Computed values

amorphous InGaZnO4, Ga atom (bonded to 4 O at 1.81 to 1.92 Å), quenched structure 6, no defects
functional: HSE06 on r2SCAN geometries
remark: such values missed their lab check; a learned potential made the glass
⁷¹Ga quadrupole coupling constant (C_Q): 19.8 MHz